DFT results

DFT (r2SCAN) predicts that hexagonal zirconium beryllium boride ZrBeB in P6$_{3}$/mmc has a calculated density of 5.24 g/cm3, an energy relative to competing phases of 7 meV per atom, an atomization energy per atom of 5.86 eV/atom and a DOS(E$_{F}$) of 0.36 per eV per atom.